{"formula": "ferroelectric orthorhombic HfO2", "case": "Ti-for-Hf substitution, net charge +2, spin quantum number 1, approx. C1 local symmetry", "xc": "DD-PBE0 on HSE06 geometries", "remark": "a lower, rearranged state exists; the electron may be partly the host's own", "integrated spin density summed over all Hf sites [electrons]": -0.04, "integrated spin density summed over all O sites [electrons]": 2.10, "integrated spin density summed over all Ti sites [electrons]": -0.06}
{"formula": "HfZrO4", "sg": "#7", "case": "Ta-for-Hf substitution, polar orthorhombic phase, alternating Hf/Zr (001) layers, charge state 0, S = 1/2, approximately C1 symmetry", "xc": "r2SCAN on HSE06 geometries", "integrated spin density summed over all Hf sites [electrons]": 0.02, "integrated spin density summed over all O sites [electrons]": 0.23, "integrated spin density summed over all Ta sites [electrons]": 0.65, "integrated spin density summed over all Zr sites [electrons]": 0.10}
{"formula": "hafnon (HfSiO4)", "case": "P–Ti complex (P_Si–Ti_Hf), spin-1/2 center with charge -2 and roughly C1 symmetry", "xc": "r2SCAN on HSE06 geometries", "integrated spin density summed over all Hf sites [electrons]": 0.01, "integrated spin density summed over all O sites [electrons]": 0.06, "integrated spin density summed over all P sites [electrons]": 0.00, "integrated spin density summed over all Si sites [electrons]": 0.00, "integrated spin density summed over all Ti sites [electrons]": 0.92}